Computed values

When Cu interstitial at the (10-11) twin boundary in WC-type TaN (one solute atom per 0.90 nm²) is calculated with r2SCAN (remark: not checked against measurements), the Δ(2γ_int) per solute atom in the Rice-Wang model, solute at its most stable site on either fracture surface (negative = embrittling) is -4.42 eV, the work of separation with solute minus that without, per area (solute at the most stable site of either fracture surface) is -0.78 J/m^2 and the free surface segregation energy E_seg (bulk TaN interstitial reference, solute in its lowest-energy site on either fracture surface, exothermic negative) is -7.32 eV.
When a Pb(Al) center in cubic ordered In0.75Al0.25As [#215] (an ordered alloy) is calculated with DD-RSH-CAM (remark: a further charge may be stable; this method missed its lab check), the maximum stable charge state is 1 e and the lowest thermodynamically stable charge state is 0.00 e.
When intact adsorbed RuCp2 on uncovered (0001) face of cobalt (coverage 1.19 per nm²) is calculated with r2SCAN on r2SCAN+rVV10 geometries (remark: partly dissociated, with a bond stretched by over 18%; at best metastable, as a reacted form is lower), the work function with the adsorbate present is 3.38 eV.
When Mo(acac)3* ⟶ Mo(CH3C(O)CC(CH3)O)(acac)2* + H* over Mo(110) at a precoverage of 4.6 CH3 nm⁻² (1.75 nm² cell, acac: acetylacetonate) is calculated with harmonic transition-state theory on rev-vdW-DF2 (remark: this method missed its lab check on clean surfaces' barriers; any barrier to entering the layer is left out; may be too fast, as any rise to the separated fragments isn't counted), the log10 of the reactive sticking coefficient at 300 °C, neglecting site blocking by the layer is 0.0.
We ran HSE06 on Sc on Se's site in free-standing monolayer 2H-WSe2 (remark: the spin is unsure; such sites, shapes and spins missed their lab check) and found that its net spin polarization N_↑ − N_↓ in the +1 charge state is 2 μB.
We ran r2SCAN on an O atom (bonded to 4 Zn; 1.59 Å from the defect) at interstitial H (charge -1; as a hydroxyl; nearest metals Zn at 2.2 Å, Zn at 2.4 Å, Zn at 2.5 Å, Zn at 2.5 Å and Zn at 2.6 Å) in amorphous In-Zn oxide (In:Zn = 1:3) (remark: not checked against measurements; a learned potential made the glass; it may ionize in a larger cell; metals trap two of the electrons, and in HSE06 such forms are almost never as stable as charge +1; without the cell's charged background, about 0.2 eV higher per unit of positive charge; with the core hole its sign may differ) and found that its initial-state contribution to the O 1s binding energy shift from the average over O atoms in the defect-free film is -0.27 eV and its defect-induced initial-state shift in the O 1s binding energy of the same atom is -0.87 eV.
When 3C-SiC (F-43m) with Cd on 3.12% of the Si sites (1.5×10²¹ cm⁻³) (periodic array of neutral dopants, at the undoped r2SCAN lattice, no spin-orbit coupling) is calculated with TASK on r2SCAN geometries (remark: not checked against measurements; the valence band edge is ill-defined), the calculated mean position of the lowest impurity band in the minority spin channel within the gap above E_VBM is 0.34 eV, the calculated E_min(IB, minority spin) − E_VBM for the lowest in-gap impurity band is 0.15 eV, the calculated top of the lowest minority-spin impurity band in the gap above the valence band edge is 0.83 eV, the electron filling of the lowest-energy minority-spin impurity band in the bandgap is 92 %, the Cd site-projected fraction of the lowest minority-channel impurity band in the gap is 21 % and the projection of the lowest minority-spin in-gap impurity band onto the atoms adjacent to Cd is 42 %.
We ran RPBE//r2SCAN+rVV10 on the removal of one surface atom as NH3(g) on a-Si3N4 with mixed NH2/NH termination (restructured, HCl uptake of 3.4 molecules nm⁻²) (1.16 nm² cell) (remark: not checked against measurements; a rebuilt layer, which a real surface needn't reach; an upper bound; one patch of a glass that a learned potential made; the starting surface has a lower form) and found that its lowest removal energy found among the sites, with any ligands supplied by the surface is 0.48 eV.